First-principles data

When Ba$_2$CaTi$_3$O$_9$ in #164 is calculated with DFT-PBEsol, the lowest optical phonon at the zone centre (negative if imaginary) is -151.7 cm⁻¹, the mean electronic relative permittivity is 6.593 and the long-wavelength refractive index (mean over directions) is 2.568.